Formula	System	Theory	Remark	Initial-state chemical shift of the O 1s binding energy from its mean in the defect-free film [eV]	Initial-state contribution to the O 1s binding energy shift, referenced to the same atom with no defect present [eV]
amorphous phase of In-Ga-Zn-O with 2:1:1 cation stoichiometry	O atom (bonded to 1 In, 1 Ga and 1 Zn; 3.54 Å from the defect) at interstitial H (charge +1; as a hydroxyl; nearest metals Zn at 2.4 Å, Ga at 2.5 Å, In at 2.6 Å, In at 2.7 Å and In at 2.7 Å)	r²SCAN	not checked against measurements; a learned potential made the glass; without the cell's charged background, about 0.2 eV higher per unit of positive charge; with the core hole its sign may differ	-0.05	0.29
amorphous phase of In-Ga-Zn-O with 5:1:6 cation stoichiometry	O atom (bonded to 1 In and 2 Zn; 3.02 Å from the defect) at an O vacancy (charge 0; the missing O was bonded to 1 In, 1 Ga and 1 Zn; nearest metals Ga at 1.5 Å, Zn at 1.7 Å, In at 2.4 Å, Zn at 3.2 Å and In at 3.7 Å)	r²SCAN	not checked against measurements; a learned potential made the glass; with the core hole its sign may differ	-0.09	-0.16